compound  symmetry  functional  magnetic moment [μB per atom]
MnPt8  I4/mmm, No. 139  r²SCAN  0.60